First-principles data

formula & symmetry & system & theory & density of states within about 0.4 eV of the Fermi level [states/eV per atom] \\
\hline
Cu$_3$BiSe$_4$ & Pmn2$_1$ & - & r²SCAN+rVV10 & 0.609 \\
La$_2$Pt$_4$CuSi$_3$ & C222 & point defect As$_{\mathrm{Si}}$ (5-fold site), site fraction 1/9 & rev-vdW-DF2 & 0.491 \\
La$_2$Ir$_4$CuSi$_3$ & P$\bar{4}$m2 & point defect O$_{\mathrm{i}}^{0}$, simulation box of 30 atoms & r2SCAN meta-GGA & 0.431 \\
Ti3IrO & Cmcm & - & r²SCAN+rVV10 & 0.625 \\
ZrPdAl$_5$ & P4/mmm & point defect Ni$_{\mathrm{Al}}$ (11-fold site), site fraction 1/20 & HSE03 & 0.271 \\
BaLaPd$_2$Ga$_2$ & P$\bar{3}$m1 & point defect Au$_{\mathrm{Pd}}$, site fraction 1/8 & AM05 & 0.827 \\
Nb5Ni4P4 & P-1 & Co substituting for Ni, 1 in 8 & r2SCAN meta-GGA & 0.506 \\
MgTiPt$_6$ & P4/mmm & - & DFT-LDA & 0.584 \\